First-principles data

compound	space group	theory	remark	ΔEf [eV per atom]
C14H24Si2	C2/m	r2SCAN+D3(BJ)	doubtful: the cell isn't fully relaxed	-0.15